DFT results

Compound, Space group, Method, Remark, C11 [GPa], C12 [GPa], C13 [GPa], C33 [GPa], C44 [GPa]
ZrSi5N8, "I-4, No. 82", GGA-PBEsol, doubtful: the cell is unstable against strain in DFT, 65.19, 465.2, 182.0, 244.1, 109.2